Computed values

compound  system  method  remark  result
atomic H adsorbed on bare C54-TiSi2(001)  coverage of 0.64 nm⁻²  optB88-vdW  the thin slab distorts; the surface is metastable, as it has a lower form  closest bonding distance of adsorbate H to surface Ti 2.00 Å
SiH4 on clean anatase TiO2(101)  molecularly adsorbed at 0.86 per nm²  r2SCAN+rVV10  -  closest bonding distance of adsorbate H to surface Ti 2.25 Å; largest change in Si-H bond length on adsorption 0.016 Å
SiHMe3 adsorbed on bare TiN(100)  molecularly adsorbed at 0.86 per nm²  vdW-DF2  -  closest bonding distance of adsorbate H to surface Ti 2.15 Å